MoKSbO6 in Ima2, #46 by r2SCAN + spin-orbit coupling -> spin-orbit-induced spin splitting in the valence band 0.00 meV, spin-splitting energy ΔE (CB) 23 meV, conduction-band spin-splitting coefficient α 0.14 eV Å
InRb3I4 in Cmmm, #65 by r2SCAN + spin-orbit coupling -> spin-orbit-induced spin splitting in the valence band 0.00 meV, linear spin-splitting coefficient for holes 0.00 eV Å, spin-splitting energy ΔE (CB) 0.00 meV, conduction-band spin-splitting coefficient α 0.00 eV Å
ThPbK2S4 in P2/m, #10 by r2SCAN + spin-orbit coupling -> spin-orbit-induced spin splitting in the valence band 0.00 meV, linear spin-splitting coefficient for holes 0.00 eV Å, spin-splitting energy ΔE (CB) 0.00 meV, conduction-band spin-splitting coefficient α 0.00 eV Å
sodium monouranate in Cmmm, #65 by r2SCAN + spin-orbit coupling -> spin-orbit-induced spin splitting in the valence band 0.00 meV, linear spin-splitting coefficient for holes 0.00 eV Å, spin-splitting energy ΔE (CB) 0.00 meV, conduction-band spin-splitting coefficient α 0.00 eV Å